Simulation summary

Formula & System & Method & Remark & Result \\
\hline
interface model 2 of SiO$_2$ on Si(110) & Si dangling bond (backed by three Si, a centre of the Pb family) near the interface, 2.2 Å into the Si from interface 2, E$_F$ at the Si VBM (p-type limit), against H$_2$ molecules & r2SCAN meta-GGA & one site in one model; not checked against measurements & ΔE$_f$ (q = +1) from the H-terminated site 1.16 eV; ΔE$_f$ (q = 0) from the H-terminated site 1.12 eV; ΔE$_f$ (q = -1) from the H-terminated site 1.69 eV \\
near-interface C dangling bond with three Si neighbours at nitrided SiO$_2$ on the (0001) and (000-1) faces of 4H-SiC & 1.0 Å into the 4H-SiC from interface 2, the C face, (000-1), of 4H-SiC against nitrided SiO2, Fermi level at the VBM of 4H-SiC, against H2 molecules & r2SCAN meta-GGA & one site in one model; not checked against measurements & ΔE$_f$ (q = 0) from the H-terminated site 1.94 eV; ΔE$_f$ (q = -1) from the H-terminated site 3.27 eV \\